Computed values

SiO2(101) (α-cristobalite, 4.9 single silanols/nm²), band of the O-H stretch of OH bonded to Hf and Sn (one mode per cell) at the reacting site after the step Sn-O-H* + HfCl4 → Sn-O-HfCl3* + HCl (earlier: SnCl4 binds at O-H and loses Cl as HCl, then H2O replaces the grafted group's Cl with OH, releasing HCl (three times)), 1.6 nm² cell by r²SCAN+rVV10 (remark: such values missed their lab check in r2SCAN+rVV10; the product may have lower forms) → harmonic frequency ω 3786 cm^-1, anharmonic frequency (Morse estimate) 3599 cm^-1, harmonic wavenumber after deuteration (H → D) 2757 cm^-1